Q: What does HSE06 hybrid DFT give for SnV₃Cl₈ (R3̄m)?
A: The calculated band gap is 3.38 eV.

Q: What does r2SCAN meta-GGA give for GdSn₂ (Cmcm)?
A: The states at the Fermi level per eV per atom of its element (Gd 5d) is 0.46, the states at the Fermi level per eV per atom of its element (Gd 4f) is 0.030, the states at the Fermi level per eV per atom of its element (Sn 5s) is 0.033 and the states at the Fermi level per eV per atom of its element (Sn 5p) is 0.28.

Task: estimate the r2SCAN meta-GGA result for SmCH (C2/m).
Answer: formation energy -0.58 eV per atom

Q: What does HSE06 hybrid DFT give for TbO(OH) (P2₁/m) (remark: 4f levels left out)?
A: The calculated least direct gap is 5.69 eV.

Task: estimate the r2SCAN+rVV10 result for Th2CBr3 (C2/m).
Answer: formation energy -1.53 eV per atom

Q: What does HSE06 hybrid DFT give for Mn₂PtBr₈ (C2/m)?
A: The sizes of the largest moments within atomic spheres (Mn) is 4.39 μB.

Q: What does r2SCAN+rVV10 give for S₄I₂O₁₅ (P1)?
A: The electron mass (along b) is 0.46 m_e.

Q: What does r2SCAN+U+rVV10 give for C3H11MnNO8P2 (P-1)?
A: The nearest neighbours (H–O) is 0.98 Å, the nearest neighbours (N–H) is 1.02 Å, the nearest neighbours (H–C) is 1.09 Å, the nearest neighbours (C–O) is 1.45 Å, the nearest neighbours (P–O) is 1.50 Å and the nearest neighbours (Mn–O) is 2.10 Å.

Task: estimate the r2SCAN meta-GGA result for Y₁₂Ni₆Sn (Im3̄).
Answer: electrons outside the atoms per formula unit 1.36

Q: What does r2SCAN meta-GGA give for Eu(TeO₃)Cl (Pnma)?
A: The field gradient Vzz (Te) is -45.5 ×10²¹ V/m², the field gradient's asymmetry (Te) is 0.25, the field gradient Vzz (Cl) is 4.04 ×10²¹ V/m², the field gradient's asymmetry (Cl) is 0.30, the quadrupole coupling size (Cl) is 7.98 MHz and the highest NQR line (Cl) is 4.05 MHz.

Task: estimate the r2SCAN meta-GGA result for Nb2Cr4Si5 (Ibam).
Answer: bulk modulus 168 GPa

Q: What does r2SCAN meta-GGA give for La₂Rh₃PdGe₄ (P4̄m2)?
A: The width of hyperbolic range is 0.00 eV and the mean interband ε2 from 800 to 2500 nm is 40.